Relaxed structures from a DFT study of the In vacancy at the P core of the Lomer edge dislocation in InP (F-43m)

They can include metastable forms and reference structures, such as a clean host or a free molecule. Learned potentials proposed many of the starting structures, and made any amorphous part.

The defect in the dipole's cell (In279P280, charge +1), relaxed in r2SCAN:
559
Lattice="20.6708 -20.9767 -2.0937 20.6722 20.9767 2.0832 0 0 16.707" pbc="T T T"
In 13.028 -12.563 -0.06
P 15.136 -11.2 -0.058
In 20.636 -18.754 -0.005
P 22.811 -17.262 -0.005
P 18.628 -17.213 -0.002
In 21.24 -12.781 -0.008
In 25.383 -12.805 -0.005
In 17.183 -12.653 -0.01
P 23.328 -11.268 -0.005
P 27.545 -11.349 0
P 19.255 -11.211 -0.012
P 11.022 -11.085 -0.04
In 8.951 -6.904 -0.022
In 13.092 -6.904 -0.023
In 17.175 -6.846 -0.015
In 21.197 -6.74 -0.006
In 25.358 -6.729 0.002
In 29.585 -6.645 0.009
In 33.802 -6.645 0.008
P 11.022 -5.527 -0.021
P 6.932 -5.428 -0.018
P 15.112 -5.429 -0.019
P 19.114 -5.241 -0.009
P 23.235 -5.223 -0.001
P 27.42 -5.163 0.009
P 35.968 -5.164 0.007
P 31.694 -5.046 0.015
In 9.653 -1.219 -0.018
In 12.392 -1.219 -0.019
In 1.563 -0.764 0
In 5.72 -0.842 -0.008
In 16.324 -0.842 -0.01
In 20.481 -0.764 -0.004
In 24.694 -0.723 0.006
In 38.694 -0.724 0.002
In 28.994 -0.553 0.052
In 34.394 -0.552 0.05
P 30.577 1.55 0.182
P 32.81 1.55 0.179
In 15.171 -9.759 2.03
In 29.687 8.414 2.025
P 27.58 9.777 2.028
P 20.223 -20.208 2.086
In 18.99 -15.754 2.083
In 23.112 -15.787 2.081
P 21.094 -14.256 2.082
P 25.269 -14.313 2.084
P 17.117 -14.076 2.087
In 19.281 -9.76 2.076
In 23.355 -9.76 2.083
In 27.544 -9.795 2.088
In 11.022 -9.686 2.055
P 8.924 -8.327 2.055
P 13.12 -8.327 2.054
P 17.225 -8.303 2.054
P 25.446 -8.253 2.088
P 21.3 -8.225 2.08
P 29.62 -8.202 2.095
In 11.022 -4.119 2.069
In 7.065 -4.009 2.07
In 14.98 -4.009 2.07
In 18.894 -3.77 2.077
In 23.017 -3.735 2.085
In 27.27 -3.646 2.093
In 36.117 -3.646 2.091
In 31.694 -3.495 2.104
P 9.072 -2.57 2.071
P 12.972 -2.571 2.07
P 5.252 -2.277 2.079
P 16.792 -2.277 2.077
P 20.879 -2.224 2.082
P 25.05 -2.199 2.089
P 38.337 -2.199 2.085
P 29.372 -2.086 2.1
P 34.015 -2.086 2.098
In 8.493 2.012 2.082
In 13.552 2.012 2.079
In 4.18 2.188 2.084
In 17.865 2.187 2.08
In 22.08 2.223 2.083
In 26.24 2.274 2.091
In 37.148 2.275 2.087
P 11.022 3.211 2.085
P 6.438 3.612 2.086
P 15.607 3.611 2.084
P 19.905 3.715 2.085
P 24.088 3.763 2.087
P 27.971 4.117 2.098
P 35.417 4.119 2.096
In 8.94 8.011 2.091
In 13.105 8.011 2.09
In 17.333 8.171 2.086
In 21.476 8.196 2.081
In 25.533 8.323 2.077
P 11.023 9.607 2.095
P 15.171 9.628 2.092
P 19.389 9.708 2.086
P 23.461 9.766 2.075
In 25.542 14.131 2.071
In 17.358 14.248 2.093
In 21.519 14.236 2.083
P 23.602 15.735 2.078
P 19.481 15.754 2.088
In 30.196 3.017 2.317
In 33.194 3.015 2.312
In 31.694 5.369 3.909
In 13.059 -12.563 4.063
P 15.161 -11.184 4.108
P 11.022 -11.12 4.121
In 8.95 -6.917 4.145
In 13.093 -6.917 4.144
In 17.17 -6.859 4.139
P 11.022 -5.539 4.15
P 29.732 6.95 4.062
P 33.656 6.95 4.06
In 27.545 11.218 4.115
P 25.491 12.674 4.14
In 20.707 -18.766 4.175
P 22.859 -17.259 4.172
P 18.73 -17.214 4.176
In 21.255 -12.775 4.169
In 25.392 -12.802 4.172
In 17.202 -12.645 4.174
P 23.34 -11.261 4.173
P 27.55 -11.344 4.177
P 19.274 -11.203 4.168
In 21.197 -6.742 4.167
In 25.358 -6.73 4.176
In 29.582 -6.646 4.184
In 33.805 -6.646 4.183
P 6.934 -5.436 4.153
P 15.11 -5.437 4.152
P 19.108 -5.249 4.157
P 23.234 -5.224 4.172
P 27.417 -5.164 4.182
P 35.97 -5.163 4.18
P 31.694 -5.049 4.189
In 9.653 -1.22 4.161
In 12.392 -1.22 4.16
In 1.567 -0.766 4.173
In 5.721 -0.842 4.167
In 16.323 -0.842 4.164
In 20.478 -0.766 4.168
In 24.69 -0.725 4.173
In 38.697 -0.724 4.169
In 28.957 -0.644 4.196
In 34.43 -0.644 4.195
P 7.932 0.619 4.17
P 14.112 0.619 4.168
P 3.746 0.739 4.174
P 18.298 0.739 4.17
P 22.492 0.768 4.174
P 26.715 0.834 4.187
P 36.673 0.835 4.182
In 11.023 4.807 4.173
In 6.647 5.105 4.174
In 15.398 5.105 4.171
In 19.605 5.19 4.17
In 23.727 5.222 4.171
In 27.686 5.522 4.186
In 35.703 5.523 4.185
P 8.916 6.445 4.178
P 13.129 6.445 4.177
P 17.447 6.663 4.175
P 21.623 6.72 4.17
P 25.6 6.9 4.173
In 11.023 11.172 4.184
In 15.172 11.181 4.18
In 19.361 11.216 4.173
In 23.435 11.217 4.163
P 17.271 12.723 4.179
P 13.096 12.775 4.187
P 21.416 12.752 4.168
In 19.699 17.242 4.175
In 23.822 17.207 4.164
P 21.837 18.753 4.169
P 30.588 1.361 4.283
P 32.803 1.363 4.282
In 29.657 8.414 6.148
In 11.022 -9.705 6.212
In 15.19 -9.739 6.19
P 8.926 -8.337 6.225
P 13.118 -8.337 6.224
P 17.243 -8.288 6.226
In 11.022 -4.13 6.241
In 7.062 -4.016 6.241
In 14.983 -4.016 6.24
In 18.889 -3.782 6.25
P 9.072 -2.58 6.244
P 12.972 -2.581 6.244
P 27.554 9.793 6.193
In 25.546 14.118 6.225
P 23.608 15.728 6.244
P 20.238 -20.216 6.262
In 23.128 -15.783 6.259
In 19.012 -15.743 6.259
P 25.281 -14.308 6.262
P 21.114 -14.248 6.26
P 17.122 -14.084 6.259
In 19.294 -9.753 6.254
In 23.363 -9.755 6.261
In 27.548 -9.792 6.267
P 21.31 -8.218 6.258
P 25.451 -8.247 6.268
P 29.622 -8.197 6.274
In 23.014 -3.736 6.26
In 27.261 -3.659 6.278
In 36.127 -3.659 6.276
In 31.694 -3.505 6.283
P 5.253 -2.28 6.253
P 16.791 -2.28 6.25
P 20.872 -2.231 6.255
P 25.047 -2.201 6.262
P 38.34 -2.2 6.258
P 29.363 -2.108 6.287
P 34.024 -2.108 6.286
In 8.505 2.01 6.259
In 13.54 2.01 6.257
In 4.213 2.182 6.263
In 17.832 2.182 6.259
In 22.009 2.21 6.264
In 26.102 2.251 6.275
In 37.286 2.252 6.27
P 11.022 3.212 6.261
P 6.458 3.614 6.263
P 15.587 3.613 6.261
P 19.857 3.717 6.261
P 23.986 3.762 6.264
P 27.817 4.062 6.264
P 35.57 4.063 6.262
P 31.693 4.439 6.252
In 8.943 8.013 6.267
In 13.103 8.013 6.266
In 17.325 8.174 6.263
In 21.461 8.201 6.258
In 25.514 8.331 6.26
P 11.023 9.611 6.272
P 15.166 9.632 6.269
P 19.377 9.715 6.263
P 23.443 9.774 6.255
In 17.359 14.247 6.267
In 21.52 14.235 6.256
P 19.483 15.753 6.261
In 29.917 2.731 6.37
In 33.471 2.732 6.37
In 20.712 -18.767 8.348
P 22.863 -17.259 8.347
P 18.737 -17.212 8.346
In 21.267 -12.769 8.348
In 17.214 -12.643 8.339
In 13.135 -12.435 8.278
P 19.286 -11.2 8.344
P 11.022 -11.095 8.31
P 15.235 -11.098 8.315
In 8.946 -6.921 8.313
In 13.098 -6.921 8.311
In 17.168 -6.867 8.326
In 21.197 -6.741 8.349
P 11.022 -5.548 8.325
P 6.932 -5.438 8.328
P 15.112 -5.438 8.327
P 19.105 -5.253 8.339
In 9.653 -1.227 8.333
In 12.392 -1.227 8.333
In 1.577 -0.776 8.35
In 5.727 -0.849 8.343
In 16.317 -0.848 8.341
In 20.467 -0.776 8.345
P 7.936 0.616 8.345
P 14.108 0.616 8.343
P 3.755 0.735 8.35
P 18.289 0.735 8.346
In 15.39 5.106 8.349
In 19.588 5.193 8.349
In 23.704 5.233 8.348
In 27.686 5.499 8.343
In 35.702 5.5 8.341
In 31.694 5.811 8.341
P 21.602 6.729 8.349
P 25.594 6.892 8.345
P 29.592 7.114 8.299
P 33.796 7.114 8.297
In 23.423 11.224 8.341
In 27.526 11.238 8.276
P 25.473 12.689 8.311
P 21.406 12.759 8.347
In 19.702 17.241 8.35
In 23.828 17.195 8.337
P 21.844 18.746 8.342
In 25.398 -12.799 8.351
P 23.35 -11.256 8.352
P 27.555 -11.341 8.356
In 25.357 -6.729 8.361
In 29.583 -6.644 8.367
In 33.805 -6.644 8.366
P 23.234 -5.222 8.352
P 27.417 -5.162 8.374
P 35.97 -5.162 8.372
P 31.694 -5.047 8.376
In 24.679 -0.737 8.354
In 28.959 -0.655 8.383
In 34.429 -0.655 8.382
In 38.708 -0.737 8.351
P 22.477 0.761 8.35
P 26.697 0.826 8.361
P 36.691 0.828 8.356
In 11.023 4.808 8.351
In 6.655 5.106 8.352
P 8.92 6.448 8.356
P 13.125 6.448 8.355
P 17.435 6.668 8.352
In 11.023 11.175 8.362
In 15.169 11.185 8.359
In 19.353 11.221 8.351
P 17.265 12.729 8.359
P 13.095 12.78 8.367
P 30.578 1.361 8.454
P 32.811 1.362 8.455
P 20.233 -20.21 10.438
In 23.125 -15.784 10.435
In 19.009 -15.743 10.431
P 25.279 -14.31 10.438
P 21.111 -14.248 10.435
P 17.127 -14.075 10.43
In 19.289 -9.758 10.436
In 23.361 -9.756 10.444
In 27.547 -9.792 10.448
In 11.022 -9.66 10.378
In 15.195 -9.725 10.429
P 8.916 -8.316 10.411
P 13.128 -8.316 10.41
P 17.248 -8.279 10.432
P 21.307 -8.221 10.439
In 11.022 -4.131 10.412
In 7.064 -4.019 10.418
In 14.981 -4.02 10.418
In 18.888 -3.781 10.428
In 23.013 -3.738 10.442
P 9.072 -2.581 10.42
P 12.972 -2.582 10.42
P 5.256 -2.282 10.431
P 16.789 -2.282 10.429
P 20.871 -2.231 10.435
P 25.044 -2.202 10.448
P 38.343 -2.201 10.444
In 8.506 2.008 10.434
In 13.539 2.008 10.432
In 4.216 2.181 10.438
In 17.829 2.181 10.434
In 22.003 2.209 10.436
In 26.092 2.251 10.44
In 37.296 2.252 10.436
P 11.022 3.211 10.438
P 6.46 3.613 10.438
P 15.584 3.612 10.436
P 19.853 3.717 10.436
P 23.979 3.764 10.435
P 27.802 4.072 10.438
P 35.586 4.073 10.436
In 8.945 8.015 10.446
In 13.101 8.015 10.445
In 17.318 8.177 10.442
In 21.449 8.207 10.437
In 25.502 8.333 10.425
In 29.581 8.542 10.363
P 15.162 9.636 10.448
P 19.367 9.72 10.442
P 23.431 9.777 10.431
P 27.481 9.878 10.4
In 25.549 14.109 10.412
In 21.519 14.235 10.437
P 23.611 15.724 10.426
P 19.483 15.755 10.441
P 25.45 -8.247 10.452
P 29.621 -8.197 10.455
In 27.266 -3.648 10.468
In 36.122 -3.648 10.466
In 31.694 -3.496 10.47
P 29.368 -2.088 10.491
P 34.019 -2.088 10.489
In 29.91 2.771 10.516
In 33.479 2.77 10.517
P 31.694 4.474 10.46
P 11.023 9.614 10.451
In 17.359 14.248 10.452
In 20.696 -18.761 12.525
P 22.849 -17.259 12.523
P 18.715 -17.207 12.521
In 21.246 -12.779 12.529
In 25.386 -12.805 12.53
In 17.19 -12.652 12.522
In 13.065 -12.465 12.471
P 23.333 -11.266 12.53
P 27.547 -11.347 12.533
P 19.263 -11.209 12.527
P 15.183 -11.144 12.53
P 11.022 -11.043 12.482
In 8.95 -6.909 12.502
In 13.094 -6.909 12.501
In 17.176 -6.848 12.518
In 21.199 -6.74 12.527
In 25.362 -6.723 12.542
In 29.585 -6.641 12.546
In 33.802 -6.64 12.545
P 11.022 -5.533 12.507
P 6.932 -5.431 12.512
P 15.112 -5.432 12.511
P 19.115 -5.241 12.523
P 23.236 -5.221 12.533
In 9.653 -1.226 12.508
In 12.392 -1.226 12.508
In 1.573 -0.772 12.528
In 5.725 -0.847 12.521
In 16.319 -0.847 12.518
In 20.472 -0.772 12.524
In 24.683 -0.73 12.534
In 38.704 -0.73 12.53
P 7.936 0.617 12.521
P 14.108 0.617 12.519
P 3.753 0.737 12.526
P 18.292 0.737 12.522
P 22.482 0.766 12.526
P 26.698 0.841 12.535
P 36.69 0.842 12.53
In 11.023 4.807 12.528
In 6.654 5.105 12.528
In 15.392 5.105 12.526
In 19.591 5.193 12.525
In 23.707 5.233 12.519
In 27.683 5.517 12.508
In 35.706 5.518 12.506
In 31.694 5.9 12.498
P 8.919 6.447 12.532
P 13.125 6.447 12.531
P 17.437 6.667 12.528
P 21.605 6.728 12.524
P 25.59 6.9 12.516
P 29.57 7.151 12.459
P 33.818 7.152 12.458
In 11.023 11.175 12.542
In 15.17 11.185 12.54
In 19.355 11.22 12.534
In 23.427 11.219 12.523
In 27.521 11.251 12.515
P 17.266 12.729 12.543
P 25.468 12.697 12.517
P 13.095 12.78 12.548
P 21.409 12.756 12.528
In 19.704 17.239 12.531
In 23.828 17.195 12.515
P 21.845 18.745 12.523
P 27.422 -5.154 12.559
P 35.965 -5.154 12.557
P 31.694 -5.04 12.56
In 28.976 -0.6 12.575
In 34.411 -0.6 12.573
P 30.576 1.463 12.658
P 32.812 1.463 12.659
P 20.219 -20.207 14.613
In 23.081 -15.785 14.615
In 18.92 -15.745 14.617
P 21.048 -14.261 14.614
P 25.25 -14.317 14.615
P 17.008 -14.086 14.612
In 19.286 -9.756 14.611
In 23.357 -9.76 14.617
In 27.545 -9.796 14.622
In 11.022 -9.664 14.589
In 15.189 -9.717 14.606
P 8.921 -8.311 14.595
P 13.122 -8.311 14.594
P 17.245 -8.28 14.608
P 25.447 -8.254 14.623
P 21.304 -8.222 14.614
P 29.621 -8.202 14.628
In 11.022 -4.121 14.596
In 7.064 -4.011 14.6
In 14.981 -4.011 14.6
In 18.894 -3.771 14.61
In 23.019 -3.733 14.62
In 27.28 -3.626 14.645
In 36.107 -3.626 14.643
In 31.694 -3.478 14.646
P 9.072 -2.572 14.6
P 12.973 -2.573 14.6
P 5.252 -2.277 14.611
P 16.792 -2.277 14.608
P 20.879 -2.224 14.615
P 25.051 -2.194 14.626
P 38.336 -2.194 14.622
In 8.502 2.01 14.611
In 13.543 2.01 14.609
In 4.206 2.184 14.615
In 17.839 2.184 14.611
In 22.02 2.215 14.613
In 26.111 2.261 14.615
In 37.277 2.261 14.611
P 11.022 3.211 14.615
P 6.453 3.613 14.615
P 15.592 3.612 14.613
P 19.867 3.718 14.613
P 24 3.769 14.609
P 27.812 4.098 14.608
P 35.576 4.099 14.606
In 8.941 8.011 14.623
In 13.104 8.011 14.622
In 17.33 8.172 14.621
In 21.471 8.198 14.618
In 25.526 8.324 14.609
In 29.652 8.511 14.556
P 11.023 9.608 14.627
P 15.169 9.629 14.625
P 19.384 9.71 14.62
P 23.454 9.768 14.613
P 27.534 9.832 14.616
In 25.54 14.129 14.603
In 21.517 14.237 14.616
In 17.355 14.253 14.633
P 23.601 15.735 14.61
P 19.481 15.756 14.622
P 29.383 -2.05 14.673
P 34.004 -2.05 14.671
P 31.693 4.666 14.724
In 29.935 2.844 14.751
In 33.453 2.847 14.75
P 29.906 6.987 16.597
P 33.483 6.987 16.595
P 7.931 0.62 16.699
P 14.113 0.62 16.697
P 3.745 0.739 16.702
P 18.299 0.739 16.698
P 22.496 0.769 16.701
P 26.712 0.847 16.705
P 36.676 0.847 16.7
In 11.022 4.806 16.706
In 6.636 5.105 16.706
In 15.409 5.105 16.704
In 19.636 5.192 16.705
In 23.796 5.231 16.705
In 27.82 5.515 16.698
In 35.568 5.515 16.696
P 31.695 5.673 16.666
P 8.911 6.443 16.709
P 13.134 6.443 16.708
P 17.466 6.659 16.706
P 21.669 6.716 16.703
P 25.708 6.891 16.698
In 11.023 11.171 16.716
In 15.171 11.181 16.714
In 19.36 11.216 16.707
In 23.43 11.22 16.698
In 27.527 11.259 16.691
P 17.269 12.723 16.714
P 25.471 12.697 16.693
P 13.095 12.775 16.721
P 21.412 12.754 16.703
In 19.697 17.244 16.709
In 23.822 17.206 16.698
P 21.837 18.753 16.703
